Simulation summary

- Sr3Lu4O9 in R3, No. 146, neutral Lu vacancy defect (v_Lu) (site 4 of 4), 32-atom cell, chemical potentials of the pure elements: r2SCAN+D3(BJ)-ATM defect formation energy 13.05 eV
- Ti4SiCN in Cmc21: DFT-r2SCAN energy of formation -1.20 eV per atom
- NbAu4Ag (110) surface in P4/mmm, No. 123, 4.1-Å-thick slab: DFT-HSE06 (remark: doubtful) density of states within about 0.2 eV of the Fermi level 0.204 states/eV per atom
- Rh4Ni5 in I4/mmm, (100) surface, 7.7 Å film: DFT-r2SCAN net moment 1.00 μB per atom
- θ-Al2Cu (101) surface in I4/mcm, No. 140, 5.6-Å-thick slab: DFT-PBEsol work function 4.47 eV
- Hf2PdCu2 in P4/mbm, No. 127, substitutional Ni impurity at the Pd site (Ni_Pd), 1 out of 6: DFT-r2SCAN density of states within about 0.4 eV of the Fermi level 0.717 states/eV per atom
- BiSbSe3 in Pmn2_1, No. 31: rVV10 (remark: without LO-TO splitting) top optical phonon 191 cm⁻¹
- Zr3SeTe5 in P3m1, No. 156, neutral Zr vacancy defect (v_Zr) (site 3 of 3), 36-atom host supercell: HISS density of states within about 0.4 eV of the Fermi level 0.247 states/eV per atom